Computed values

Pt2TiW [Cmmm, No. 65]
functional: r²SCAN
transverse wave speed c_T in a polycrystalline solid: 2.849 km/s
elastic-constant Debye temperature T_D: 381.4 K

Sr2SH2 [P-3m1]
functional: SG4
transverse wave speed c_T in a polycrystalline solid: 2.880 km/s
elastic-constant Debye temperature T_D: 347.3 K

Mn4Co5 [I4/mmm]
functional: PBEsol
transverse wave speed c_T in a polycrystalline solid: 3.313 km/s
elastic-constant Debye temperature T_D: 492.2 K

Zr2IrCo [R-3m]
functional: r²SCAN
transverse wave speed c_T in a polycrystalline solid: 2.428 km/s
elastic-constant Debye temperature T_D: 313.8 K

GaPbPt4Y2 [P-31m, No. 162]
functional: SevenNet-l3i5 (machine-learned potential)
transverse wave speed c_T in a polycrystalline solid: 1.602 km/s
elastic-constant Debye temperature T_D: 196.9 K

Cu4Pt5Ni [P4/mmm, No. 123]
functional: PBEsol
transverse wave speed c_T in a polycrystalline solid: 2.170 km/s
elastic-constant Debye temperature T_D: 307.6 K

ordered Cs2PdTe1.5Se0.5 [C2/m, No. 12], Cm order with 0% unlike pairs
functional: MACE-MPA-0 (machine-learned potential)
transverse wave speed c_T in a polycrystalline solid: 1.035 km/s
elastic-constant Debye temperature T_D: 103.1 K

K2SiAs2 [Ibam, No. 72]
functional: r²SCAN
transverse wave speed c_T in a polycrystalline solid: 2.056 km/s
elastic-constant Debye temperature T_D: 220.3 K

Ag2CdGeS3Te [Pc]
functional: PET-OMAD-S (machine-learned potential)
transverse wave speed c_T in a polycrystalline solid: 1.633 km/s
elastic-constant Debye temperature T_D: 188.6 K

TiSiO4 [Cmmm, No. 65]
functional: PBEsol
transverse wave speed c_T in a polycrystalline solid: 5.931 km/s
elastic-constant Debye temperature T_D: 939.7 K

MgAu2SiS2Se2 [C2]
functional: PBEsol
transverse wave speed c_T in a polycrystalline solid: 1.489 km/s
elastic-constant Debye temperature T_D: 175.9 K

Pt3CoY2Si4 [P-4m2, No. 115]
functional: r²SCAN
transverse wave speed c_T in a polycrystalline solid: 2.613 km/s
elastic-constant Debye temperature T_D: 341.5 K

ZnAgTe2 [Amm2, No. 38]
functional: PET-OMAD-S (machine-learned potential)
transverse wave speed c_T in a polycrystalline solid: 1.232 km/s
elastic-constant Debye temperature T_D: 135.4 K

CuK2Rb3AsP [R-3m, No. 166], R-3m order with 100% unlike pairs
functional: PBEsol
transverse wave speed c_T in a polycrystalline solid: 1.635 km/s
elastic-constant Debye temperature T_D: 173.0 K

Al3PAs2 [I-4m2, No. 119]
functional: PBEsol
transverse wave speed c_T in a polycrystalline solid: 3.554 km/s
elastic-constant Debye temperature T_D: 419.9 K

CuFeAg2As2O8 [P-4, No. 81]
functional: r²SCAN
transverse wave speed c_T in a polycrystalline solid: 2.030 km/s
elastic-constant Debye temperature T_D: 281.5 K